monoclinic CsUVO6 (P21/c) | r²SCAN | electronic permittivity: 3.79
monoclinic PbY2Br4Cl4 (C2/m) | r²SCAN | electronic permittivity: 3.40
orthorhombic NdScO3 (neodymium scandium oxide) (Pnma) | r²SCAN | electronic permittivity: 4.53 | lowest optical vibration at Γ: 91 cm⁻¹ | highest vibration at Γ, with the longitudinal shift: 669 cm⁻¹ | mean frequency of the polar vibrations: 205 cm⁻¹
zinc-blende LiF (F-43m) | r²SCAN | electronic permittivity: 1.83 | lowest optical vibration at Γ: 454 cm⁻¹ | highest vibration at Γ, with the longitudinal shift: 681 cm⁻¹ | mean frequency of the polar vibrations: 454 cm⁻¹ [lab value: LiF (cubic, Fm-3m): electronic permittivity 1.9]